Calculated properties

We ran transition-state theory on rev-vdW-DF2//r2SCAN+rVV10 (no better than guessing on published processes) on the initial uptake of (2,4-dimethylpentadienyl)(ethylcyclopentadienyl)ruthenium after the inhibitor bis(dimethylamino)dimethylsilane (100 Pa; a full layer wherever it stays) on clean Ru(0001) vs. amorphous SiO₂ with 4.1 OH/nm² (under 10 Pa of precursor) (remark: this method missed its lab check on sticking probabilities; first steps on ideal surfaces, not a film's selectivity; one patch of a glass that a learned potential made; the slab has a lower form; this approach missed its lab check on selectivity; uptake on Ru(0001) may be too high; uptake on SiO2 is rough) and found that its log10 of the Ru(0001)/SiO₂ uptake rate ratio at 150 °C is 10.9 and its log10 of the Ru(0001)/SiO₂ uptake rate ratio at 250 °C is 7.6.